DFT results

Formula	Method	Result
Mo Σ13(510) grain boundary	PET-MAD (a learned potential)	excess volume 0.165 Å
In_Si at the a-Ti$_{0.50}$Si$_{0.50}$/Si contact (plane 4, site 4, 4 Si neighbours, sample 2)	PET-MAD (a learned potential, unrelaxed)	segregation energy from the bulk -0.3 eV
oxygen on the Pt(111)-supported Ru monolayer following 24 L O$_2$ exposure at 350 K	BEEF-vdW (VASP)	adsorption energy of the last O atoms -2.13 eV; mean O adsorption energy -2.53 eV
Cu Σ3(112) grain boundary	LDA (Quantum ESPRESSO, on a learned potential's structure)	boundary energy 0.733 J/m²
Si⁰–Si¹⁺–PH diffusion pathway of S, with PH on the O site, in Si(111)/SiO$_2$ interface model E (entry 20: Si–Si distance 2.30 Å, Si–O–Si angle 127°)	PET-MAD (a learned potential)	energy change in the hop -0.129 eV; migration barrier 1.35 eV
Ga_Si in the film at the a-Ti$_{0.50}$Si$_{0.50}$/Si interface (sample 6, site 3, neighbors: 6 Ti, 2 Si)	PET-MAD (a learned potential, unrelaxed)	segregation energy from the bulk -0.0221 eV
+1%-strained rhenium (0001) surface with adsorbed O atoms	r2SCAN (VASP, free layers: 2, k points: 12, layers: 4)	O adsorption energy at 1/4 ML -3.79 eV; O adsorption energy from 1/4 to 1/2 ML -3.65 eV; change in work function at 1/4 ML 0.07 eV; upright O vibration at 1/4 ML 541 cm⁻¹
As hopping along Ge(for Si³⁺)-NH(for O)-Si⁴⁺ at a Si(111)/SiO2 interface, model A (across 33: Si-O-Si 149°) at -2.5% strain	HSE06 hybrid DFT	formation energy relative to the atom in crystalline Si 2.66 eV; energy change in the hop 1.05 eV
O adlayer on a monolayer Cu film atop Rh on the Ru(0001) substrate	BEEF-vdW (Quantum ESPRESSO)	O adsorption energy at 1/4 ML -1.66 eV; O adsorption energy from 1/4 to 1/2 ML -0.597 eV; O adsorption energy from 1/2 to 1 ML 0.767 eV
N migration along Si²⁺–O–Si³⁺ at the Si(001)/SiO$_2$ interface under -1.2% strain (model B, across site 19, Si–O–Si angle 148°)	PET-MAD (a learned potential)	formation energy relative to the atom in crystalline Si 3.27 eV; energy change in the hop -0.190 eV
O migration along Si³⁺–AlH–Ge (AlH substituting for O and Ge for Si³⁺) in model D of the Si(110)/SiO$_2$ interface (crossing 13, Si–O–Si angle 137°)	PET-MAD (a learned potential)	formation energy relative to the atom in crystalline Si -2.28 eV; energy change in the hop 1.56 eV
Ga substituting for Ge in plane 3 (site 5, 2 Ge and 2 Si neighbors) at the a-Ti$_{0.50}$(Si,Ge)0.50/Si$_{0.5}$Ge$_{0.5}$ interface, wide sample 7	a tunnelling model on r2SCAN (VASP, relaxed)	log10 of the contact resistivity in Ω cm² -9.31
Mo Σ13(510) GB + O_i (site 1)	LDA (SIESTA, unrelaxed, basis: double-ζ polarised, transmission mesh ang: 130)	specific resistance 0.7035 fΩ m²
oxygen chemisorbed on a one-atom-thick rhenium overlayer on tungsten on the (110) face of molybdenum at +6 percent strain	PET-MAD (a learned potential)	O adsorption energy at 1/4 ML -4.62 eV; O adsorption energy from 1/4 to 1/2 ML -4.05 eV; O adsorption energy from 1/2 to 1 ML -3.61 eV; upright O vibration at 1/4 ML 390 cm⁻¹
Σ7(123) grain boundary in Mo with S at interstitial site 1 and Cl substituted at the loose site	r2SCAN meta-GGA	segregation energy per defect -2.66 eV; boundary energy -2.56 J/m²; excess volume 1.82 Å; specific resistance 1.656 fΩ m²
the insertion of AlCl into H3Si-OH	CCSD(T) (Psi4, basis: jun-cc-pV(T+d)Z)	binding energy of the complex 26.20 kJ/mol; insertion barrier 48.66 kJ/mol; reaction energy -116.95 kJ/mol
Σ17(410) copper grain boundary with oxygen replacing the host atom at the roomy site	r2SCAN meta-GGA	segregation energy per defect -0.951 eV; boundary energy 0.402 J/m²; excess volume 0.924 Å; specific resistance 0.8262 fΩ m²
Σ11(113) molybdenum grain boundary containing an interstitial sulfur impurity at site 1	PET-MAD (a learned potential)	segregation energy per defect -2.49 eV; excess volume 0.546 Å
a-Ti$_{0.33}$(Si,Ge)0.67/Si$_{0.5}$Ge$_{0.5}$ interface with B replacing Ge at site 1 of the amorphous film (1 Ti and 4 Ge neighbours, sample 2)	a tunnelling model on HSE06 + spin-orbit coupling	log10 of the contact resistivity in Ω cm² -9.13
oxygen on Ru(0001)	r2SCAN (our DFT code, four layers)	O adsorption energy at 1/4 ML -3.03 eV; O adsorption energy from 1/4 to 1/2 ML -2.39 eV; O adsorption energy from 1/2 to 1 ML -1.82 eV; change in work function at 1/4 ML 0.20 eV
oxygen chemisorbed on a one-atom-thick rhenium overlayer on tungsten on the (110) face of tantalum at -4.8 percent strain	BEEF-vdW (Quantum ESPRESSO)	O adsorption energy at 1/4 ML -3.31 eV; O adsorption energy from 1/4 to 1/2 ML -3.13 eV; O adsorption energy from 1/2 to 1 ML -2.64 eV; change in work function at 1/4 ML 0.32 eV; upright O vibration at 1/4 ML 490 cm⁻¹
oxidative addition of the H$_3$C–SiH$_3$ bond to GeCl$_2$	OrbMol (a learned potential, on PBE0 structures)	insertion barrier 157.73 kJ/mol; reaction energy -59.61 kJ/mol
oxygen on Rh(111), after 100 L of O2 at 250 K	r2SCAN (VASP)	adsorption energy of the last O atoms -1.96 eV; mean O adsorption energy -2.01 eV
sodium diffusion via the Si²⁺–O–Si⁴⁺ bridge (across site 3, ∠Si–O–Si = 126°) in Si(001)/SiO$_2$ interface model A	PET-MAD (a learned potential)	formation energy relative to the atom in crystalline Si -3.59 eV; migration barrier 2.10 eV